Calculated properties

| Formula | Case | Method | Remark | Result |
|---|---|---|---|---|
| the aqueous equilibrium [Cu(H2O)6]²⁺ + C10H12N2O8⁴⁻ ⇌ [Cu(C10H12N2O8)]²⁻ + 6 H2O | ligand, in any protonation state: ethylenediaminetetraacetate | PBE0-D3(BJ)/SMD//B3LYP-D4 with 12 explicit outer waters | the same calculation in ωB97M-V/SMD missed its lab check; the method's mean absolute error on like measurements is 2.2 log units | log10 of the binding constant at 25 °C 34.7 |
| 4-atom iridium nucleus on the clean NiAl(110) surface | lowest-energy 2D structure, lying flat | r²SCAN+rVV10 | - | shortest Ir-Ir distance within the cluster 2.43 Å; shortest distance to a surface Al atom 2.44 Å; net Bader charge on the cluster -3.94 e; net Hirshfeld spin moment on the cluster 0.8 μB; adhesion energy against the free cluster frozen in this shape (positive if bound) 12.38 eV |